Calculated properties

K2Mg2Si2O7 (space group P-31m), (20-21) surface by r2SCAN -> surface energy 0.8 J/m²
TaSmN2 (space group P63/mmc) by r2SCAN -> width of the clear window above the lowest plasmon 0.00 eV, width of the hyperbolic range of photon energy 0.00 eV, chroma C* 4, lightness L* 77, redness a* 0.00, yellowness b* -4
Cu2GaS3 (space group Cc) by r2SCAN -> volume 18 Å³ per atom
Cu4AgSn (space group F-43m), (331) surface by r2SCAN -> surface energy 1.3 J/m²
CrP3O9 (space group Cc) by r2SCAN+U -> density 3.04 g/cm³, energy above competing phases 9 meV/atom
monoclinic platinum(II) sulfate (PtSO<sub>4</sub>) (space group No. 15) by r2SCAN -> density 5.64 g/cm³, energy above competing phases 25 meV/atom, cohesive energy 4.29 eV/atom
hexagonal tantalum heminitride (space group No. 162) by r2SCAN -> shear modulus 163 GPa, Young's modulus 415 GPa [lab value: Ta2N (P63/mmc): Young's modulus = 350 GPa (as-sputtered, less dense than annealed film, on sapphire, nanoindentation)]
monoclinic ordered LaI<sub>1.5</sub>Cl<sub>1.5</sub> (space group No. 8), temperature: 300 by r2SCAN+rVV10 -> lattice thermal conductivity in its best direction at 300 K by the Boltzmann equation in r2SCAN 1.25 W/(m K), mean lattice thermal conductivity with one isotope of each element at 300 K by the Boltzmann equation in r2SCAN 0.76 W/(m K), share of the heat-carrying phonons' scattering that is by four-phonon collisions at 300 K by the Boltzmann equation in r2SCAN 16.0 %, free path beyond which half of the heat is carried at 300 K by the Boltzmann equation in r2SCAN 10.4 nm, lattice thermal conductivity along a at 300 K by the Boltzmann equation in r2SCAN 0.43 W/(m K), lattice thermal conductivity along b at 300 K by the Boltzmann equation in r2SCAN 1.25 W/(m K)